{"formula": "Co9MoTa2", "sg": "R3m", "case": "(0001)-plane biaxial strain: +0.8%", "xc": "MACE-MPA-0 (machine-learned potential)", "strain energy [meV/atom]": 2.207, "mean biaxial stress (tension positive) [GPa]": 3.637}